reaction CHCHCHC(C)CH* → CHCHCH* + CHCC* on Ni-terminated δ-Ni2Si(100) (axes b < a < c); harmonic transition-state theory on RPBE//rev-vdW-DF2; log10 of the forward rate constant in s⁻¹ (200 °C) -2.2; log10 of the forward rate constant in s⁻¹ (300 °C) 0.6; log10 of the forward rate constant in s⁻¹ (400 °C) 2.5; log10 of the backward rate constant in s⁻¹ (300 °C, per site at unit coverages) 1.9
a-In–Ga–Zn–O with cation ratio In:Ga:Zn = 2:1:1, O atom (bonded to 1 In, 2 Ga and 1 Zn; 3.52 Å from the defect) at interstitial H (charge +1; as a hydroxyl; nearest metals Zn at 2.5 Å, Ga at 2.5 Å, In at 2.6 Å, Ga at 2.7 Å and In at 2.8 Å); r²SCAN (remark: such values missed their lab check; a learned potential made the glass); quadrupole coupling C_Q of ¹⁷O -3.75 MHz; field-gradient asymmetry η 0.61
the reaction Mo(NH)(CO)2* → Mo(NH)(CO)* + CO* on Mo/N-terminated β-Mo2N(001); harmonic transition-state theory on r2SCAN+rVV10//rev-vdW-DF2 (remark: the same calculation in rev-vdW-DF2 missed its lab check on barriers); log10 of the forward rate constant in s⁻¹ (200 °C) 6.3; log10 of the forward rate constant in s⁻¹ (300 °C) 7.3; log10 of the forward rate constant in s⁻¹ (400 °C) 8.1; log10 of the backward rate constant in s⁻¹ (300 °C, per site at unit coverages) 7.5
VC in No. 225, hydrogen trapped by the carbon vacancy, H adjacent to 6 V; r2SCAN+rVV10 on rescaled r2SCAN geometries (remark: not checked against measurements; run without spin, though r2SCAN would give the crystal moments); binding energy of interstitial H to the vacancy (positive if they attract, without zero-point energy) 1.84 eV; binding energy of interstitial H to the vacancy (positive if they attract, with zero-point energy from r2SCAN) 1.98 eV
4H-SiC, S substituting for C, at a hexagonal (h) C lattice site, total spin moment 0 μB in the +2 charge state and 1 μB in the +1 charge state; DD-r2SCAN (remark: from an extrapolated curve; such values missed their lab check); relaxation energy (charge +1, from the geometry of charge +2) 0.43 eV; Huang Rhys factor (charge +1, from the geometry of charge +2) 8.2
SnO2 (P42/mnm) with As on 6.25% of the Sn sites (1.7×10²¹ cm⁻³), periodic array of neutral dopants, at the undoped r2SCAN lattice, no spin-orbit coupling; TASK on r2SCAN geometries (remark: the same calculation in HSE06 missed its lab check); calculated change in the band gap (undoped host with as many electrons in jellium) -0.030 eV; rise of the absorption edge (undoped host with as many electrons in jellium) 1.717 eV; optical effective mass (undoped host with as many electrons in jellium) 0.456 m_e; unscreened plasma energy (undoped host with as many electrons in jellium) 2.28 eV
2H-MoS2 (P63/mmc) with Ta on 2% of the Mo sites (3.7×10²⁰ cm⁻³), bulk layered crystal, periodic array of neutral dopants, at the undoped r2SCAN+rVV10 lattice, no spin-orbit coupling; LAK on r2SCAN+rVV10 geometries (remark: not checked against measurements); number of free holes per dopant 1
wurtzite AlN co-doped with Ga (4.17% of cation sites) and Lu (4.17% of cation sites), 0 GPa, Al44Ga2Lu2N48 quasirandom supercell, single configuration, one polar domain; r2SCAN+rVV10 (remark: not checked against measurements); piezoelectric constant e33 1.54 C/m²; piezoelectric constant e31 -0.61 C/m²; piezoelectric constant e15 -0.32 C/m²; piezoelectric constant e31,f of a clamped film -1.08 C/m²
amorphous HfO2 surface bearing 6.7 OH groups per nm², reaction O-H* + Hf(NEtMe)4 → O-Hf(NEtMe)3* + HNEtMe (Hf(NEtMe)4 = tetrakis(ethylmethylamido)hafnium) at a full inhibitor layer of aniline (bound by aniline + OH* → C6H6N* + H2O; 4.2 per nm²), less one molecule per cell,, 1.19 nm² supercell; r2SCAN+rVV10 (remark: a surface atom is drawn up, over an unknown barrier; an unconfirmed saddle; one patch of a glass that a learned potential made); Bader charge of the reacting O atom at the transition state -1.24 e; Bader charge of the reacting H atom at the transition state 0.55 e; Bader charge of the reacting Hf atom at the transition state 2.40 e; Bader charge of the reacting N atom at the transition state -1.24 e
SiO2, O PKA, α-quartz type, PKA coordinated by 2 Si, 180-atom supercell, 0 K, recoil direction [-0.37 -0.63 1 -0.83], 23° from the direction to a bonded neighbor, impact parameter 0.6 Å with the Si atom 1.5 Å ahead, PKA energy 35.7 eV, single trajectory; r2SCAN molecular dynamics; potential energy over the perfect crystal's (at 27.61 fs) 22.79 eV; potential energy over the perfect crystal's (at 41.57 fs) 21.64 eV; potential energy over the perfect crystal's (at 61.98 fs) 22.55 eV; potential energy over the perfect crystal's (at 92.8 fs) 19.70 eV; potential energy over the perfect crystal's (at 140.28 fs) 20.77 eV; potential energy over the perfect crystal's (at 209.81 fs) 17.31 eV
amorphous InGaZnO4 of low density (5.53 g/cm³), Ga atom (bonded to 4 O; 3.86 Å from the defect) at an O vacancy holding one H (charge +1; as H on metal; the missing O was bonded to 2 In, 1 Ga and 1 Zn; nearest metals Ga at 1.7 Å, Zn at 2.0 Å, In at 2.6 Å, In at 2.9 Å and Ga at 3.2 Å); HSE06 on r2SCAN geometries (remark: such values missed their lab check; a learned potential made the glass); quadrupole coupling C_Q of ⁷¹Ga -7.6 MHz
ion-pair dissociation of gaseous AsO into As⁺ and O⁻ by electron impact; r2SCAN-D4//ωB97X-D3(BJ) (remark: not checked against measurements; an atom's spin-orbit lowering may be too small); thermochemical threshold energy at 0 K 13.44 eV
fcc Ir, interstitial He (He_i) diffusion, path: the lowest for long-range travel; GGA-PBEsol; migration barrier 0.19 eV
AlN(0001), with NH2 on three in four of the top Al atoms and NH3 on the rest, reaction N-H* + HfI4 → N-HfI3* + HI, 1.00 nm² cell, gas at 10 Pa; transition-state theory on optB88-vdW//r2SCAN+rVV10 (remark: r2SCAN+rVV10 missed its lab check on sticking probabilities; the polar slab has an unscreened field); Arrhenius activation energy of the reaction from the adsorbed state (250 °C) 0.38 eV; log10 of the rate constant of the reaction from the adsorbed state in s⁻¹ (250 °C) 9.1; log10 of the reaction probability per collision (250 °C) 0.0
amorphous Ta2O5 surface bearing 4.7 OH groups per nm², reaction MoCl5 → MoCl4* + Cl* at a full inhibitor layer of ethanol (bound by EtOH + OH* → C2H5O* + H2O; 4.7 per nm²), less one molecule per cell,, 1.27 nm² slab cell, gas phase at 10 Pa; transition-state theory on r2SCAN+rVV10 (remark: not checked against measurements; from a constrained structure, not a true saddle; one patch of a glass that a learned potential made; the slab has a lower form; with estimated vibrations); log10 of the prefactor of the reaction from the adsorbed state in s⁻¹ (400 °C) 13.2; log10 of the rate constant of the reaction from the adsorbed state in s⁻¹ (400 °C) 4.0
diamond cubic Si in No. 227, Au substitutional, charge +1, spin 1, about Cs symmetry, nucleus: Si with 3 Si at 2.34 to 2.35 Å and 1 Au at 2.44 Å, 2.44 Å from the atom with the most spin; DD-PBE0 on HSE06 geometries (remark: the ground state is unsure); net spin on the atom (in its Voronoi cell) 0.253 electrons
Al(CH3CH(CH2)CH3)Br2 on the Al-terminated γ-TiAl(110) surface; rev-vdW-DF2; zero-point energy change on adsorption -0.02 eV; net Bader charge on the adsorbate -1.10 e; work function change on adsorption (one adsorbate per 1.37 nm²) 0.34 eV; highest harmonic wavenumber of the adsorbate 2989 cm-1
pair of neutral Ne and I atoms in vacuum, lowest-lying state found, measured from the free-atom dissociation limit; scalar-relativistic ωB97M-V (remark: not checked against measurements); interaction energy (0.5 Å apart) 1031.6 eV; interaction energy (0.6 Å apart) 596.1 eV; interaction energy (0.7 Å apart) 369.5 eV; interaction energy (0.8 Å apart) 234.5 eV; interaction energy (0.9 Å apart) 146.5 eV; interaction energy (1 Å apart) 91.53 eV
monoclinic (P21/c) ZrO2 with Ce on 6.25% of the cation sites, with the dopants filling adjacent cation planes in turn, normal to the polar phase's b axis, stress-free, Zr30Ce2O64 cell; r2SCAN+rVV10 (remark: not checked against measurements); energy relative to the polar Pca21 phase -21.4 meV per formula unit
clean Ru(0001), reaction Ru(EtCp)2 → C14H17Ru* + H* (by C-H scission; Ru(EtCp)2 = bis(ethylcyclopentadienyl)ruthenium) at a full inhibitor layer of butylphosphonic acid (bound by BuPO3H2 → PC4H10O3* + ½ H2; 5.7 per nm²), less one molecule per cell,, 1.57 nm² supercell; r2SCAN+rVV10 (remark: not checked against measurements; the reference layer relaxed to a lower form); transition-state energy (relative to the separated reactants) 1.45 eV; activation barrier (from the adsorbed state) 2.15 eV; shift of the transition-state energy by the inhibitor (inhibited less uninhibited surface, each at its best site) 3.74 eV; reaction energy (from the separated reactants to the adsorbed products) 1.35 eV
gaseous MoMeCl2, name: dichloro(methyl)molybdenum; PBE0-D3(BJ)//ωB97X-D3(BJ) (remark: not checked against measurements); vertical ionization energy 8.58 eV; adiabatic ionization energy 8.36 eV; vertical electron affinity 1.39 eV; adiabatic electron affinity 2.04 eV; anion vertical detachment energy 2.62 eV
isolated slab with 4 metal-atom layers built from bulk P42/nmc ZrO2 in the (110) orientation, hkl for a 3.6 × 3.6 × 5.2 Å cell, adsorbate-free, in-plane cell optimized, symmetry enforced, areas quoted as cleaved; HSE06 on r2SCAN+rVV10 geometries (remark: this method missed its lab check; keeps its phase only while its symmetry is held; the k-mesh can miss a band edge); ionisation energy (from the bulk band edge, mean of both faces) 9.02 eV
initially pristine α-Al2O3(0001) with HF adsorbed at 10.2 nm⁻², reaction HF(g) → HF(surface, split or whole), 1.37 nm² surface cell; HSE06//r2SCAN+rVV10 (remark: not checked against measurements; a rebuilt layer, which a real surface needn't reach); mean reaction energy (from zero up to this coverage) -1.68 eV; mean reaction energy (from 7.3 per nm² up to this coverage) -1.26 eV
gas-phase reaction Ru(C2H5)Cp(CO)2 + Si(NH2)4 → Ru(NHSi(NH2)3)Cp(CO)2 + C2H6, second reactant: a molecular model of an amino group; surface modeled: silicon nitride; ωB97M-V//ωB97X-D3(BJ) (remark: not checked against measurements; another of the model's groups binds in the highest saddle, which may lie too low); activation enthalpy at 298 K (from separated reactants, singlet path) 166.5 kJ/mol